{"formula": "adsorbed PH3 on amorphous HfO2 at an OH coverage of 6.7 groups per nm²", "case": "adsorbed as the whole molecule, 0.84 per square nanometre", "xc": "RPBE-D3//r²SCAN+rVV10", "remark": "not checked against measurements; one small patch, and a learned potential made the glass", "adsorption energy (negative if bound) [eV]": -0.53}